Calculated properties

* (010) orthorhombic Pt5NiGe4 surface (Amm2, orthorhombic), film thickness 6.9 Å: HISS calculated band gap 0.00 eV
* (0001) C40 NbSi2 surface (P6222, hexagonal), film thickness 6.6 Å: PBEsol density of states N(E) averaged over approximately EF ± 0.2 eV 0.893 states/eV per atom
* tetragonal CaSn2S3 (I4/mmm, tetragonal): PET-OMAD-S (machine-learned potential) elastic stiffness c44 10.33 GPa, Poisson's ratio νH in the Hill approximation 0.311, vL (polycrystal) 4.561 km/s, polycrystalline shear wave velocity 2.387 km/s, elastic Debye temperature θD 277.9 K
* tetragonal Ca2Rh4InGa3 (P-4m2, tetragonal), neutral vacant gallium site (Vac_Ga) (5-fold site), 30-atom host supercell, chemical potentials taken from the elemental phases: optB88-vdW (remark: doubtful: it includes the strain energy of another functional's geometry) formation energy E_f 1.61 eV
* orthorhombic Nb2MoWSe8 (Pmm2, orthorhombic): r²SCAN+rVV10 density of states N(E) averaged over approximately EF ± 0.4 eV 0.476 states/eV per atom, mixing energy relative to NbMoSe4 and NbWSe4 in the Pmma structure -0.107 meV per atom
* tetragonal Mg2Pd8Zn (P4/mmm, tetragonal), platinum-on-palladium substitution (Pt_Pd) (site 1 of 3), 1 in every 32 substituted: HSE06 ΔE_sub -0.07 eV
* Ru2Co2Cu4Al7Cd (I4mm), far pair: SCAN density of states N(E) averaged over approximately EF ± 0.4 eV 0.295 states/eV per atom
* (110) tetragonal Mg2TiAu3 surface (P4/mmm, tetragonal), film thickness 6.7 Å: r²SCAN (remark: doubtful) magnetization M 0.19 μ_B/atom
* tetragonal InBi (I4/m, tetragonal), neutral hydrogen interstitial (H_i), In-rich environment, 24 atoms per supercell: PBEsol formation energy E_f 0.54 eV
* orthorhombic Ca2MgPAs (Cmc21, orthorhombic): r²SCAN+rVV10 electron effective mass m* 0.37 m0
* SrRhCoSi2 (I-4m2), neutral Rh-on-Co antisite, 25-atom cell, from the pure elements: LDA (remark: doubtful: it includes the strain energy of another functional's geometry) formation energy E_f -1.05 eV
* Fe2AlSi (P4/mmm), (110) surface, 3.9 Å film: PBEsol (remark: doubtful) DOS spin polarization near EF -56.31 %
* monoclinic In3Al2NP4 (Cm, monoclinic): PBEsol calculated occupied-unoccupied gap 0.092 eV
* rhombohedral ordered Ta0.5Nb0.5C (R3m, rhombohedral): optB88-vdW density of states N(E) averaged over approximately EF ± 0.4 eV 0.142 states/eV per atom
* monoclinic Ta5WCN5 (Pm, monoclinic), neutral vacant nitrogen site (Vac_N) (site 1 of 5), 24-atom host supercell, chemical potentials taken from the elemental phases: PET-OMAD-S (machine-learned potential) formation energy E_f 2.96 eV
* monoclinic Sn3GeSSe7 (Cm, monoclinic), atomically thin sheet, 1 layer thick: HSE06+D3 calculated band gap 1.30 eV
* tetragonal MnRu2As (P4/mmm, tetragonal), neutral hydrogen interstitial (H_i), 32-site supercell: r²SCAN density of states N(E) averaged over approximately EF ± 0.4 eV 0.506 states/eV per atom, DOS spin polarization near EF 67.78 %, total magnetic moment per cell 31.21 μ_B
* SbGaSe2Te (Pm), sheet, 2 layers: HSE06+D3 (remark: doubtful) EA 5.37 eV
* tetragonal Pd2Au (I4/mmm, tetragonal), zirconium-on-gold substitution (Zr_Au), 1 in every 9 substituted: BEEF-vdW (remark: doubtful: it includes the strain energy of another functional's geometry) ΔE_sub -3.43 eV
* rhombohedral Ti3S2SeTe3 (R3, rhombohedral): rev-vdW-DF2 volume per atom 23.4 Å^3/atom
* monoclinic Li4Si2SeS5 (Cm, monoclinic): PET-OMAD-S (machine-learned potential) heat of formation -1.04 eV per atom
* orthorhombic YNi4Al (Cmmm, orthorhombic), neutral aluminum-on-yttrium antisite defect (Al_Y), 36-atom host supercell, chemical potentials taken from the elemental phases: r²SCAN+rVV10 formation energy E_f 1.84 eV
* W3MoCr2 (P4/mmm), (110) surface, 6.5 Å film: PBEsol WF 4.88 eV
* tetragonal CuAg4Al4 (I4/mmm, tetragonal): EAM (force field) bulk modulus B 117 GPa